Simulation summary

| Compound | Case | Theory | Remark | Result |
|---|---|---|---|---|
| gaseous PtHMe3 | name: hydridotrimethylplatinum | ωB97M-V//ωB97X-D3(BJ) | - | E(cation, optimized) − E(cation, neutral geometry) -0.63 eV; E(anion, optimized) − E(anion, neutral geometry) -0.94 eV |
| gaseous Ru(EtCp)(CO)2 | name: dicarbonyl(ethylcyclopentadienyl)ruthenium | ωB97M-V//ωB97X-D3(BJ) | - | E(cation//rearranged cation) − E(cation//neutral) -0.44 eV; E(anion, optimized) − E(anion, neutral geometry) -0.41 eV |
| gaseous MoCpMe2 | name: (cyclopentadienyl)dimethylmolybdenum | ωB97M-V//ωB97X-D3(BJ) | a ground state's spin is unsure | E(cation, optimized) − E(cation, neutral geometry) -0.74 eV; E(anion, optimized) − E(anion, neutral geometry) -0.05 eV |
| gaseous Cu(O2CH) | name: (formato)copper | ωB97M-V//ωB97X-D3(BJ) | - | E(cation, optimized) − E(cation, neutral geometry) -0.40 eV; energy of the rearranged anion minimum relative to the vertically formed anion -0.28 eV |
| gaseous GaMeEt | name: ethyl(methyl)gallium | ωB97M-V//ωB97X-D3(BJ) | - | E(cation, optimized) − E(cation, neutral geometry) -1.11 eV; E(anion, optimized) − E(anion, neutral geometry) -0.35 eV |
| gaseous AlO(OH) | name: hydroxooxoaluminium | ωB97M-V//ωB97X-D3(BJ) | - | E(cation, optimized) − E(cation, neutral geometry) -0.28 eV; E(anion, optimized) − E(anion, neutral geometry) -0.44 eV |
| gaseous ScFCl2 | name: dichlorofluoroscandium | ωB97M-V//ωB97X-D3(BJ) | - | E(cation, optimized) − E(cation, neutral geometry) -0.94 eV; E(anion, optimized) − E(anion, neutral geometry) -0.25 eV |
| gaseous WCl3 | name: tungsten trichloride | ωB97M-V//ωB97X-D3(BJ) | a ground state's spin is unsure | E(cation, optimized) − E(cation, neutral geometry) -0.29 eV |
| gaseous SnCl3(OCH2CF3) | name: trichloro(2,2,2-trifluoroethoxo)tin | ωB97M-V//ωB97X-D3(BJ) | - | E(cation, optimized) − E(cation, neutral geometry) -0.83 eV; E(anion, optimized) − E(anion, neutral geometry) -1.41 eV |
| gaseous Te(SiH3)Cl | name: chloro(silyl)tellurium | ωB97M-V//ωB97X-D3(BJ) | - | E(cation, optimized) − E(cation, neutral geometry) -0.20 eV; E(anion, optimized) − E(anion, neutral geometry) -1.11 eV |
| gaseous SnH3F | name: fluorotrihydridotin | ωB97M-V//ωB97X-D3(BJ) | - | E(cation//rearranged cation) − E(cation//neutral) -2.95 eV |
| gaseous PHBr2 | name: dibromophosphine | ωB97M-V//ωB97X-D3(BJ) | - | E(cation, optimized) − E(cation, neutral geometry) -0.47 eV; E(anion, optimized) − E(anion, neutral geometry) -1.49 eV |
| gaseous ZrCl(OEt) | name: chloro(ethoxo)zirconium | ωB97M-V//ωB97X-D3(BJ) | a ground state's spin is unsure; not a one-electron transition, so may not be a spectrum's first strong band | E(cation, optimized) − E(cation, neutral geometry) -0.32 eV |
| gaseous GeMe(OH)3 | name: trihydroxy(methyl)germane | ωB97M-V//ωB97X-D3(BJ) | - | E(cation, optimized) − E(cation, neutral geometry) -0.76 eV |
| gaseous Sn(CF3) | name: (trifluoromethyl)tin | ωB97M-V//ωB97X-D3(BJ) | - | E(cation, optimized) − E(cation, neutral geometry) -0.08 eV; E(anion, optimized) − E(anion, neutral geometry) -0.10 eV |
| gaseous AlCl(NH2)2 | name: diamidochloroaluminium | ωB97M-V//ωB97X-D3(BJ) | - | E(cation, optimized) − E(cation, neutral geometry) -0.29 eV |
| gaseous SiMe3I | name: iodotrimethylsilane | ωB97M-V//ωB97X-D3(BJ) | - | E(cation, optimized) − E(cation, neutral geometry) -0.30 eV |
| gaseous MoCl5(NH2) | name: amidopentachloromolybdenum | ωB97M-V//ωB97X-D3(BJ) | - | E(cation//rearranged cation) − E(cation//neutral) -2.03 eV; E(anion, optimized) − E(anion, neutral geometry) -0.35 eV |
| gaseous P(OEt) | name: ethoxophosphorus | ωB97M-V//ωB97X-D3(BJ) | - | E(cation, optimized) − E(cation, neutral geometry) -0.40 eV; E(anion, optimized) − E(anion, neutral geometry) -0.13 eV |
| gaseous GeHF2Cl | name: chlorodifluorogermane | ωB97M-V//ωB97X-D3(BJ) | - | E(cation, optimized) − E(cation, neutral geometry) -0.62 eV |
| gaseous AlMe3(C2H4) | name: (ethylene)trimethylaluminium | ωB97M-V//ωB97X-D3(BJ) | - | E(cation, optimized) − E(cation, neutral geometry) -0.94 eV |
| gaseous MoOCl2 | name: dichlorooxomolybdenum | ωB97M-V//ωB97X-D3(BJ) | - | E(cation, optimized) − E(cation, neutral geometry) -0.34 eV; E(anion, optimized) − E(anion, neutral geometry) -0.11 eV |
| gaseous ZnClBr | name: bromochlorozinc | ωB97M-V//ωB97X-D3(BJ) | - | E(cation, optimized) − E(cation, neutral geometry) -0.12 eV; E(anion, optimized) − E(anion, neutral geometry) -0.90 eV |
| gaseous Zr(OtBu)2 | name: bis(tert-butoxo)zirconium | ωB97M-V//ωB97X-D3(BJ) | spin-contaminated | E(cation, optimized) − E(cation, neutral geometry) -0.21 eV; E(anion, optimized) − E(anion, neutral geometry) -0.39 eV |
| gaseous Ca(OH) | name: hydroxocalcium | ωB97M-V//ωB97X-D3(BJ) | - | E(cation, optimized) − E(cation, neutral geometry) -0.07 eV; E(anion, optimized) − E(anion, neutral geometry) -0.03 eV |
| gaseous SiCl3(NEt2) | name: trichloro(diethylamino)silane | ωB97M-V//ωB97X-D3(BJ) | - | E(cation, optimized) − E(cation, neutral geometry) -0.51 eV |
| gaseous CH2OH | name: hydroxymethyl radical | ωB97M-V//ωB97X-D3(BJ) | - | E(cation, optimized) − E(cation, neutral geometry) -0.63 eV |
| gaseous SiEtCl | name: chloro(ethyl)silicon | ωB97M-V//ωB97X-D3(BJ) | - | E(cation, optimized) − E(cation, neutral geometry) -0.40 eV; E(anion, optimized) − E(anion, neutral geometry) -0.20 eV |
| gaseous InMe2(dmae) | name: (2-dimethylaminoethoxo)dimethylindium | ωB97M-V//ωB97X-D3(BJ) | - | E(cation, optimized) − E(cation, neutral geometry) -0.44 eV |
| gaseous AlMe2(SMe) | name: (methanethiolato)dimethylaluminium | ωB97M-V//ωB97X-D3(BJ) | - | E(cation, optimized) − E(cation, neutral geometry) -0.43 eV |
| gaseous WCp2H | name: bis(cyclopentadienyl)hydridotungsten | ωB97M-V//ωB97X-D3(BJ) | - | E(cation, optimized) − E(cation, neutral geometry) -0.19 eV; E(anion, optimized) − E(anion, neutral geometry) -0.06 eV |
| gaseous Ga(NEt2)2 | name: bis(diethylamido)gallium | ωB97M-V//ωB97X-D3(BJ) | - | E(cation, optimized) − E(cation, neutral geometry) -1.25 eV; E(anion, optimized) − E(anion, neutral geometry) -0.61 eV |